DFT results

[r2SCAN+rVV10] polar orthorhombic (Pca21) Hf0.5Zr0.5O2 with Ba on 6.25% of the cation sites and Ta on 12.5% of the cation sites, 0 GPa, Hf13Zr13Ta4Ba2O64 quasirandom supercell, single configuration: effective coordination number of barium = 6.8, average bond distance of Ba to its bonded neighbors = 2.508 Å, effective coordination number of oxygen = 3.2, average bond distance of O to its bonded neighbors = 2.124 Å
[RPBE//rev-vdW-DF2] cyclopentadiene dehydrogenation (CpH* → (Cp)* + H*) on Rh(211): activation energy (Ea) relative to the adsorbed reactant state = 0.74 eV, TS energy vs. gas-phase reactant = -0.79 eV